DFT results

Task: estimate the r²SCAN result for Cu3AsSe4 (P-43m).
Answer: density of states N(E) averaged over approximately EF ± 0.4 eV 0.437 states/eV per atom and highest Gamma-point phonon wavenumber of the calculated cell 213.9 cm⁻¹